First-principles data

Formula & Case & Functional & Remark & Local spin population from Voronoi analysis [electrons] & Spin-up minus spin-down s occupation in the atom's PAW sphere [electrons] & PAW-sphere p spin population of the atom [electrons] & d contribution to the site's PAW-sphere spin magnetisation [electrons] \\
\hline
silicon & substitutional Ag dopant (AgSi), charge -1, spin 1, about C3v symmetry, nucleus: Si with 4 Si at 2.35 to 2.36 Å, 3.85 Å from the atom with the most spin, mean of 6 alike & HSE06 & the ground state is unsure & 0.037 & 0.001 & 0.008 & 0.004 \\